{"formula": "Zn(C2H3N3)(H2O)5²⁺ (aq)", "case": "octahedral, singlet, ligand bound by 1 ring N, protonated at ring N; ligand, in any protonation state: 1,2,3-triazole", "xc": "ωB97M-V/SMD//B3LYP-D4 with no outer waters", "IAO net charge q(Zn) [e]": 1.56, "intrinsic atomic orbital charge on the 1,2,3-triazole ligand [e]": 0.12, "average net charge per water ligand from IAO population analysis [e]": 0.06, "intrinsic atomic orbital (IAO) charge of the most positive hydrogen [e]": 0.435}
{"formula": "[Zn(C3H5O3)(H2O)5]+ (solvent: water)", "case": "octahedral, singlet, ligand bound by 1 carboxyl O, protonated at alcohol O; ligand, in any protonation state: L-lactate", "xc": "ωB97M-V/SMD//B3LYP-D4 with no outer waters", "IAO net charge q(Zn) [e]": 1.57, "intrinsic atomic orbital charge on the L-lactate ligand [e]": -0.8, "average net charge per water ligand from IAO population analysis [e]": 0.05, "intrinsic atomic orbital (IAO) charge of the most positive hydrogen [e]": 0.434}